Formula	System	Functional	Remark	Quadrupole coupling C_Q of ¹⁷O [MHz]
amorphous InGaZnO4 of low density (5.24 g/cm³)	O atom (bonded to 1 Ga and 2 Zn; to 1 In, 1 Ga and 1 Zn without the defect; 3.14 Å from the defect) at interstitial H (charge -1; as a hydroxyl; nearest metals Zn at 2.4 Å, Zn at 2.5 Å, Zn at 2.6 Å, In at 3.1 Å and Ga at 3.3 Å)	HSE06 on r2SCAN geometries	such values missed their lab check; a learned potential made the glass; metals trap two of the electrons, and in HSE06 such forms are almost never as stable as charge +1; includes a lasting rearrangement of the glass	5.69